Simulation summary

MS2 gives the (001) BeP2 surface (#92) (17.0 Å thick layer) an electron affinity χ of 3.91 eV. DFT-r2SCAN predicts that the (110) SrH4N2 surface (#141) (9.6 Å thick layer) has an electron affinity χ of 1.54 eV. PBEsol+D3 predicts that the (100) surface of CuInS2 (Pnma) (19.2 Å film) has an electron affinity χ of 5.04 eV. Experimentally, CuInS2 (chalcopyrite, I-42d) has an electron affinity of 4.04 eV. DFT (LDA) predicts that the (101) surface of Zr2BiO2 (I4/mmm) (7.1 Å film) has an electron affinity χ of 2.89 eV. PBEsol+D3(BJ) predicts that the (010) surface of Ga3AlBAs5 (Cm) (5.8 Å film) has an electron affinity χ of 4.92 eV. DFT-HSE06 predicts that the (100) SnCdNa2S4 surface (#82) (9.7 Å thick layer) has an electron affinity χ of 3.32 eV. TM gives the (001) surface of SrCuS2 (Cmcm) (9.0 Å film) an electron affinity χ of 3.87 eV. DFT-PBEsol gives the (100) YHOSe surface (#11) (10.3 Å thick layer) an electron affinity χ of 3.07 eV. HISS predicts that a sheet of SnTeS4 (#31) (3L) has an electron affinity χ of 4.98 eV. r2SCAN+D3(BJ) predicts that a sheet of ordered Hf0.8Zr0.2Se2 (#12) (2L) has an electron affinity χ of 5.03 eV. rVV10 gives the (110) surface of LiVSi2O6 (C2/c) (12.5 Å film) an electron affinity χ of 4.35 eV. HSE12 predicts that the (11-20) surface of Cd3HgS2Se2 (R3m) (8.4 Å film) has an electron affinity χ of 4.08 eV.